At the r²SCAN+rVV10 level, tetragonal Mg29Ga2Te32 (P-42m, No. 111) shows an E-modulus of 35 GPa.
According to r²SCAN, monoclinic TiSi5O12 (C2, No. 5) has an E-modulus of 74 GPa.
At the r²SCAN level, B1 gadolinium nitride shows an E-modulus of 276 GPa.
At the r²SCAN level, tetragonal LaSc18Hf5N24 (I4/mmm, No. 139) shows an E-modulus of 403 GPa.
At the r²SCAN level, Pd11Ag24Te (Cm) shows an E-modulus of 98 GPa.
At the r²SCAN+rVV10 level, orthorhombic ordered BaGe1.5Si0.5 (Pnma, No. 62) shows an E-modulus of 52 GPa.
According to r²SCAN, triclinic TlDy15O23(O2) (P1, No. 1) has an E-modulus of 165 GPa.